First-principles data

## Ga2PN [P-4m2, No. 115]
DFT (PBE) results
volume: 16 Å³/atom

## YPb2TaO6 [Amm2, No. 38], +3% uniaxial deformation along [010]
DFT (PBE) results
volume: 16 Å³/atom

## chalcopyrite BeSiN2, +0.8% uniaxial deformation along [001]
DFT (PBEsol) results
remark: doubtful
mean electron mass: 0.38 m_e

## L12 Ni3Ge [Pm-3m]
DFT (PBEsol) results
remark: doubtful
density of states within about 0.2 eV of the Fermi level: 0.477 states/eV per atom

## layered LiNbO2, +0.5% biaxial strain parallel to (0001)
DFT (PBE) results
static permittivity: 16

## OsFeSb3As [Pm, No. 6], +3% uniaxial deformation along [010]
SevenNet-l3i5 (machine-learned potential) results
energy relative to the unstrained cell: 3.157 meV/atom
uniaxial stress, positive in tension: 1.545 GPa

## LiGaO2 [P4/mmm, No. 123]
DFT-LDA results
computed band gap: 0.9 eV
observed: LiGaO2 (Pna21): band gap 5.2 eV

## rutile SnO2 [P42/mnm]
HSE06@PBE results
computed band gap: 2.7 eV
observed: band gap 3.7 eV (n-type)

## Ta2O5 [Pmmn, No. 59], +1.5% uniaxial deformation along [010]
DFT (PBE) results
remark: doubtful: the cell may not be fully relaxed
hole mass (harmonic mean over directions): 2.263 m_e
uniaxial stress, positive in tension: 3.268 GPa

## Cd6Te5Se [P31m, No. 157], +2.4% biaxial strain parallel to (0001)
DFT (PBE) results
lattice constant a: 8.203 Å
lattice constant c: 7.452 Å
density: 5.321 g/cm³
mean distance to the nearest neighbour: 2.815 Å
shortest distance from Se to its first shell of neighbours: 2.714 Å
longest distance from Se to its first shell of neighbours: 2.747 Å

## Pb2Ge2SeTe3 [Pmmm]
DFT (r2SCAN) results
remark: doubtful: the gap is so narrow that the bands may be crossed or inverted
computed smallest direct gap: 0.088 eV

## RuCo2NiSi8 [C2/m, No. 12], at p = 3 GPa
DFT (PBEsol) results
volume: 13 Å³/atom

## NbRu2IrO8 [Cmm2, No. 35]
revTPSS results
density of states within about 0.4 eV of the Fermi level: 0.466 states/eV per atom

## GeSi4C [Imm2, No. 44], +2% uniaxial deformation along [001]
DFT-LDA results
longest distance from Ge to its first shell of neighbours: 2.334 Å
mean transverse strain: -0.572 %

## ordered W0.75Mo0.25Se2 [Imm2, No. 44], +0.5% biaxial strain parallel to (001)
PBE+D3(BJ) results
hole mass (harmonic mean over directions): 0.879 m_e
energy relative to the unstrained cell: 0.349 meV/atom
mean in-plane stress, positive in tension: 0.669 GPa

## Cu3Au-type NaPb3
DFT (PBEsol) results
remark: doubtful
mean Fermi velocity: 6.060 10⁵ m/s